Calculated properties

crystal	space group	system	theory	remark	result
Zr₅ScC₃	Cm	-	r2SCAN+rVV10	-	ΔH_f -0.75 eV/atom
AgAuCuSbSe₄	I-4	-	r2SCAN+D4	-	ΔH_f -0.08 eV/atom
Be₃Hg₂ZnSe₆	P3m1	-	DFT (r2SCAN)	-	electron effective mass 0.11 mₑ
GaAlAsBi	P3m1	using the GaAlAsSb cell parameters	DFT (r2SCAN)	-	mean nearest-neighbour (NN) spacing 2.501 angstrom; average Bi-site bond length (4 nearest neighbors) 2.644 angstrom
YSi2NbO8	I-4	-	DFT (PBEsol)	without LO-TO splitting	highest-frequency Γ mode without LO–TO splitting 854 1/cm
Ca₂RhAgN	P4/mmm	-	MACE-MPA-0 (machine-learned potential)	-	V/N 19.2 Å³ per atom
CdPbF₆	R-3	-	DFT-LDA	-	V/N 14.3 Å³ per atom
TiWInC	P-6m2	-	DFT (r2SCAN)	-	electrical resistivity at 300 K 45.5 μΩ-cm
V₃Mo	Immm	-	hybrid DFT (HSE06)	-	calculated electronic band gap 0.00 eV
Ti2V2CN	Imm2	-	hybrid DFT (HSE06)	-	ΔH_f -0.96 eV/atom
Ti₂Pd₂GeSi	R3m	(0001) plane strained biaxially by +2.4%	DFT (PBEsol)	without LO-TO splitting	highest-frequency Γ mode without LO–TO splitting 317 1/cm
Sc₂TiInO	P4/mmm	using the Sc₂TiAlO cell parameters	hybrid DFT (HSE06)	-	net spin moment 0.32 μ_B/atom
Pd2AgAl	P4/mmm	-	MS-B86bl	-	V/N 15.0 Å³ per atom
BaSrSbCl	R3m	-	hybrid DFT (HSE06)	-	calculated electronic band gap 1.65 eV
CuPSe	Pnma	using the CuPS cell parameters	OFR2	-	density of states N(E) averaged over approximately E_F ± 0.4 eV 0.181 states/eV per atom
In₄N₂PAs	I-42m	-	PET-OMAD-S (machine-learned potential)	metallic, and in good metals electrons carry most of the heat; the lattice part leaves out scattering by electrons, so may be too high	κ_l,avg (300 K) 16.08 W/m·K; lattice thermal conductivity perpendicular to the c axis at 300 K 17.85 W/m·K; κ_L,c(300 K) 12.54 W/m·K; directionally averaged lattice thermal conductivity at 300 K without isotope scattering 16.11 W/m·K
Y3AgZn2	P-3m1	-	DFT (PBEsol)	-	product of resistivity and electron mean free path along the c direction 23.73 10⁻¹⁶ Ω m²
TiCuZn	P4mm	using the TiRhZn cell parameters	DFT (r2SCAN)	-	⟨ρλ⟩ (orientational average) 11.44 10⁻¹⁶ Ω m²; (ρλ)_ab 10.12 10⁻¹⁶ Ω m²; product of resistivity and electron mean free path along the c direction 15.45 10⁻¹⁶ Ω m²
Ca₆Mg₂C	Fm-3m	-	SOGGA	-	ΔH_f 0.03 eV/atom
B₇N₅As₂	I-4m2	-	MACE-MPA-0 (machine-learned potential)	doubtful: it relaxed to a cell whose proportions differ from the given one's by over 8%	lowest zone-center optical phonon frequency (negative if imaginary) 123.3 1/cm
Ba₃As₂P₄N₈O₆	P-1	-	SevenNet-0 (machine-learned potential)	-	G_VRH 38.71 GPa; Hill Young's modulus E_H 97.91 GPa; highest phonon frequency at q = 0 for the cell used in the calculation 1118 1/cm; mixing energy relative to Ba₃P₆N₈O₆ and Ba₃As₆N₈O₆ in the P-3 structure -3.403 meV/atom; Hill-averaged Poisson ratio 0.265; polycrystalline longitudinal sound velocity 5.170 km/s
Os6AlSi	P4/mmm	-	hybrid DFT (HSE06)	-	V/N 13.8 Å³ per atom
Mg₂TaCu	I4/mmm	-	r2SCAN-L	-	density of states N(E) averaged over approximately E_F ± 0.2 eV 0.558 states/eV per atom
FeRu3Al4	P4/mmm	-	DFT (PBEsol)	-	transverse elastic wave velocity in the polycrystal 3.834 km/s; Debye temperature from elastic constants 542.7 K
Hg₄SSe₃	P3m1	-	Stillinger-Weber (force field)	-	elastic stiffness constant C44 18.03 GPa; Hill-averaged Poisson ratio 0.339; polycrystalline longitudinal sound velocity 3.178 km/s; transverse elastic wave velocity in the polycrystal 1.568 km/s; Debye temperature from elastic constants 174.0 K
K2GeAs2	Ibam	-	PET-MAD-S 1.6 (machine-learned potential)	-	ΔH_f -0.53 eV/atom
YBiOS₂	Ima2	-	vdW-DF3-opt1	-	V/N 20.2 Å³ per atom
Fr₂Na₃BrCl₄	Cm	-	DFT (r2SCAN)	-	D_calc 3.809 g cm⁻³; mean nearest-neighbour (NN) spacing 2.928 angstrom; a 15.59 angstrom; lattice parameter b 4.557 angstrom; cell length c 11.00 angstrom; conventional unit cell angle β 124.7 degrees
GeSiO₄	I4₁md	uniaxial strain ε = -1% along [110]	DFT (PBEsol)	-	elastic strain energy 0.606 meV/atom; applied uniaxial stress (σ > 0 for tension) -2.238 GPa
GaAl₂As₃	I-4m2	uniaxial strain ε = -1% along [001]	PBEsol on HSE06 bands+SOC	-	isotropically averaged electron mobility μ_e at 300 K 440.4 cm2/V·s; electron mobility parallel to the applied stress at 300 K 210.4 cm2/V·s; average μ_e perpendicular to the stress direction at T = 300 K 555.4 cm2/V·s; hole mobility μ_h at 300 K (averaged over directions) 284.1 cm2/V·s; μ_h along the stress axis at 300 K 332.5 cm2/V·s; μ_p (⊥ stress, avg., 300 K) 259.9 cm2/V·s
Mg₃Hg₂Te₅	R3m	-	PET-MAD-S 1.6 (machine-learned potential)	-	V/N 34.5 Å³ per atom
BNbO₄	F-43m	(001) plane strained biaxially by +2%	DFT (PBEsol)	without LO-TO splitting	highest-frequency Γ mode without LO–TO splitting 1097 1/cm